Calculated properties

Formula	Symmetry	Case	Theory	Result
Ba2Mg3Si4	#2	Si-site Ga (site 2 of 4), 1 in 16	r2SCAN+SOC	density of states within about 0.4 eV of the Fermi level 0.228 states/eV per atom
CaMg3C4O12	#155	O-site P (site 2 of 3), 1 in 24	PBEsol	calculated gap between filled and empty levels 1.104 eV